DFT results

Task: estimate the HSE06 result for substitutional potassium on the molybdenum site (KMo) in 2H-molybdenum diselenide (P63/mmc, hexagonal) (remark: this charge state isn't settled).
Answer: shortest K–Se separation, defect charge +1 2.75 Å, K displacement from the ideal lattice site, charge state +1 0.67 Å, shortest K–Se separation, defect charge 0 2.75 Å, K displacement from the ideal lattice site, charge state 0 0.48 Å, shortest K–Se separation, defect charge -1 2.79 Å and K displacement from the ideal lattice site, charge state -1 0.04 Å